Q: What does PBEsol+DMFT give for the BaMnFeAs2 (100) surface [I-4m2, No. 119] (film thickness 7.9 Å)?
A: The max. long-lived d moment (PM state) is 3.632 μ_B and the maximum instantaneous local moment of a d shell is 3.762 μ_B.

Task: estimate the PET-OMat-S (machine-learned potential) result for the NiTi (001) surface [Pnma, No. 62] (film thickness 10.1 Å).
Answer: E_surf 2.01 J/m²